Simulation summary

compound  space group  system  theory  remark  result
an extra Cu atom in amorphous W50Si20N30  -  relaxed from the largest voids, mean over sites  r2SCAN meta-GGA  a learned potential made the glass  Bader charge of Cu (at the easiest hop's saddle) -0.05 e; Bader volume of Cu (at the easiest hop's saddle) 11.5 Å³; magnetic moment of Cu (at the easiest hop's saddle) 0.0 μB; distance from Cu to its nearest atom (at the easiest hop's saddle) 2.11 Å
structural model 2 of SiO2 on (001)-oriented Si  -  O atom (bonded to 2 Si at 1.64 Å with an angle of 158°; 3.9 Å from the defect's centre; 2.5 Å into the amorphous SiO2 from the interface) at a regular Si-Si bond with added H and OH (charge 0; 0.6 Å into the Si from the interface) in a stack  HSE06 ΔSCF  atoms' shifts narrowly missed their lab check; one small model of the interface  core-level O 1s binding-energy shift (relative to the same atom without the defect) 0.30 eV
an adlayer of CN on Si-terminated MnP-type RhSi(011) (axes b < a < c)  -  1.58 nm² cell  rev-vdW-DF2  the surface itself rearranges  work function (7.6 per nm²) 7.50 eV; mean Bader charge per adsorbate (7.6 per nm²) -0.80 e; work function (10.7 per nm²) 8.78 eV; mean Bader charge per adsorbate (10.7 per nm²) -0.68 e
interstitial H in the near-interface region of the Al2O3/Al0.25Ga0.75N(0001) system  -  1.4 Å into the amorphous Al2O3 from interface 1, the Ga face, (0001), of Al0.25Ga0.75N against Al2O3, bonded to 1 H at charge +1, bonded to 1 Al + 1 Ga at charge -1  r2SCAN meta-GGA  one site in one model; a metastable level in HSE06; the defect moves or rebonds away from this site; the same calculation in HSE06 missed its lab check  transition level above valence band of Al0.25Ga0.75N (+1/0) 2.54 eV
amorphous SiO2 with 4.1 OH/nm²  -  reaction O-H* + O-Zr(C5H5)(NMe2)2* → (O)2Zr(C5H5)(NMe2)* + HNMe2 (later ligand exchange; following O-H* + ZrCp(NMe2)3 → O-Zr(C5H5)(NMe2)2* + HNMe2; the grafted Zr is bonded to one O of the surface), in-plane supercell area 1.45 nm²  rev-vdW-DF2//r²SCAN+rVV10  not checked against measurements; one patch of a glass that a learned potential made  reaction energy (to the separated products) 0.14 eV; reaction energy (to the adsorbed products, before desorption) -0.36 eV; desorption energy of the gaseous product 0.50 eV
amorphous Al2O3 with 7.2 OH/nm²  -  reaction O-H* + Hf(OiPr)4 → O-Hf(OiPr)3* + iPrOH (Hf(OiPr)4 = tetraisopropoxohafnium), in-plane cell area 2.22 nm²  optB88-vdW//r²SCAN+rVV10  not checked against measurements; one patch of a glass that a learned potential made; the slab has a lower form  reaction energy (from the separated reactants to the adsorbed products) -2.94 eV; reaction energy (from the separated reactants to the separated products) -2.10 eV; desorption energy of the gaseous product 0.84 eV
reaction 13/5 Al(CH3CH(CH2)CH3)3(g) + Ni(CH2CHCH2)Cp(g) → NiAl(s) + 8/5 AlCp(g) + 39/5 CH3C(CH2)CH3(g) + 49/10 H2(g)  -  -  ωB97M-V with measured sublimation enthalpies and rev-vdW-DF2's formation energy of the solid  this method missed its lab check  reaction enthalpy at 298 K 4.12 eV
cubic Nb (niobium)  Im-3m  off-center F on Nb's site  PBEsol + defect scattering theory  -  residual resistivity in the dilute limit 5.60 μΩ cm per at.%
the reaction C2H2* → 2 CH* on Cu(111)  -  -  rev-vdW-DF2  the saddle has no imaginary mode on a rigid slab  C-C distance in the transition state (breaking bond) 2.45 Å; net Bader charge on the adsorbate in the transition state -0.94 e; zero-point correction to the forward barrier -0.09 eV
gas-phase dissociation SeMe(SMe)⁺ → SeMe + SMe⁺  -  -  ωB97M-V//ωB97X-D3(BJ)  not checked against measurements  dissociation energy at 0 K 3.66 eV
cubic yttrium oxide  Ia-3  point defect V_Y, charge 0, spin 1/2, on the Y site with 6 O at a mean 2.28 Å, about C2 symmetry, nucleus: Y with 6 O at 2.16 to 2.57 Å, 2.57 Å from the atom with the most spin, mean of 2 alike  HSE06 hybrid DFT  -  net spin on the atom (in its Voronoi cell) -0.001 electrons; net d spin on the atom (in its PAW sphere) -0.001 electrons
B2 MgTl  Pm-3m  r2SCAN-optimized geometry  r²SCAN + spin-orbit coupling + Boltzmann transport with a constant mean free path  the same calculation in r2SCAN missed its lab check  apparent carrier density from the size of the mean Hall coefficient at 295 K 10.0 ×10²² cm⁻³; Hall mobility at 295 K per nm of mean free path 0.617 cm²/(V s)
hydroxylated m-ZrO2(-111) with 4.5 bridging OH/nm²  -  reaction O-H* + SiMe2(NMe2)2 → O-SiMe2(NMe2)* + HNMe2 (SiMe2(NMe2)2 = bis(dimethylamino)dimethylsilane), supercell area 1.33 nm², p_gas = 10 Pa  transition-state theory on rev-vdW-DF2//r²SCAN+rVV10  this method missed its lab check on sticking probabilities; includes a rearrangement of the surface  Arrhenius activation energy of the reaction from the adsorbed state (250 °C) 0.85 eV; log10 of the rate constant of the reaction from the adsorbed state in s⁻¹ (250 °C) 5.3
O-covered Mo(110) (0.50 ML, threefold sites, 2×1)  -  Ru atom (in O4Ru; bonded to 4 O, and to 2 Mo of the surface) of reacted RuO4 (split into O3Ru (on Mo) and O (on Mo)), adsorbed at a surface density of 0.89 × 10¹⁴ per cm²  RPBE ΔSCF on r²SCAN+rVV10 geometries  not checked against measurements; other products may be lower; less sure for a transition metal in a compound  core-level Ru 3d5/2 binding-energy shift (relative to Ru bonded to 4 O in gaseous RuO4, after adding the adsorbate-free surface's work function) -9.13 eV
Cu at the Σ3(112)[1-10] symmetric tilt GB in fcc Ir  -  number of solute atoms per unit GB area = 1.38 nm⁻²  r2SCAN meta-GGA  this method missed its lab check  segregation energy from its most stable site in bulk Ir (negative if bound) (most stable site) -0.22 eV
orthorhombic Y3Cu4Sn4  Immm  r2SCAN-optimized geometry with lattice parameters a < b < c  HSE06 hybrid DFT  -  product ρλ of resistivity and mean free path (constant mean free path, along a) 24.0 ×10⁻¹⁶ Ω m²; product ρλ of resistivity and mean free path (constant mean free path, along b) 37.0 ×10⁻¹⁶ Ω m²; product ρλ of resistivity and mean free path (constant mean free path, along c) 48.5 ×10⁻¹⁶ Ω m²; product ρλ of resistivity and mean free path (constant mean free path, from the conductivity's mean over directions) 33.6 ×10⁻¹⁶ Ω m²